substitutionally S-doped Σ5 (210)[001] symmetric tilt GB in fcc Cu, 30-site bicrystal, 3.6 Å wide at its narrowest, GBs every 12 Å, one S atom per 0.14 nm² of GB, strained along the GB normal at 0 K with lateral lattice constants fixed, ε = 0 at the pristine bicrystal length, positive = tensile by r2SCAN meta-GGA (remark: not fully relaxed) → normal stress σ_n (ε = 14.25%) 7.1 GPa, normal stress σ_n (ε = 15%) 6.8 GPa, normal stress σ_n (ε = 23.25%) 9.6 GPa, normal stress σ_n (ε = 24%) 6.6 GPa